Simulation summary

TiN(111), with a full layer of NH in the places of the next N, reaction N-H* + MoOCl4 → N-MoOCl3* + HCl, 0.93 nm² cell / rev-vdW-DF2//r2SCAN+rVV10 (remark: r2SCAN+rVV10 missed its lab check on barriers; its electronic state is in doubt; the path was followed in a higher electronic state; the saddle may be that of another motion) / transition-state energy relative to the separated reactants -0.18 eV
a-HfO2 slab with 6.7 surface OH per nm², reaction O-[C6H15Si]* + Hf(NMe2)4 → O-Hf(NMe2)3* + [C6H15Si]NMe2 (Hf(NMe2)4 = tetrakis(dimethylamido)hafnium) at a full inhibitor layer of butyl(dimethylamino)dimethylsilane (bound by SiMe2(nBu)(NMe2) + H* → SiC6H15* + C2H7N; 2.5 per nm²), in-plane cell area 1.19 nm², pressure of the gas 10 Pa / transition-state theory on r2SCAN+rVV10 (remark: not checked against measurements; from a constrained structure, not a true saddle; one patch of a glass that a learned potential made; the final products' energy is unknown; with estimated vibrations) / log10(net TOF / s⁻¹) at 150 °C, without competing reactions -50.8 / log10(net TOF / s⁻¹) at 250 °C, without competing reactions -42.5 / log10(net TOF / s⁻¹) at 350 °C, without competing reactions -36.9